DFT results

| Compound | Symmetry | Method | Remark | Hole effective mass (harmonic mean over directions) [m0] |
|---|---|---|---|---|
| Ba1 Rb1 Sb1 | P4/nmm, tetragonal | MGGAC | doubtful | 1.369 |
| Br1 Cl3 Cs2 I2 Pb2 | Amm2, orthorhombic | r²SCAN+SOC | - | 0.198 |
| Au2 Bi2 O2 S1 Se1 | P4mm, tetragonal | r²SCAN+rVV10 | - | 0.345 |
| RbLi2SeCl | I4mm | r²SCAN | - | 1.750 |